Computed values

1. molybdenum monocarbide in P-6m2, interstitial Na atom: r²SCAN Na Bader charge 0.66 e, magnetic moment on the Na atom 0 μ_B, defect relaxation volume 14.0 Å³, nearest Na–C separation 1.92 Å, nearest Na–Mo separation 2.31 Å
2. Ni_1 on Au(111): r2SCAN+rVV10 ΔEex (exchange with a surface atom) -0.506 eV